formula; case; functional; remark; hafnium 4f7/2 core-electron binding energy shift (ΔCEBE) from the same level in the substrate [eV]
HfO2(001) (monoclinic, aminated, 3.8 bridging NH2 + 3.8 bridging OH per nm²); "Hf atom (in C6H18HfN3; bonded to 3 N, and to N and 2 O of the surface) of the adsorbed product of the step N-H* + Hf(NMe2)4 → N-Hf(NMe2)3* + HNMe2, coverage 0.95 per nm²"; PBEsol ΔSCF on r2SCAN+rVV10 geometries; "its lab check passed, but had no case like this; the surface is metastable, as it has a lower form; the product may have lower forms; less sure for a transition metal in a compound"; -0.89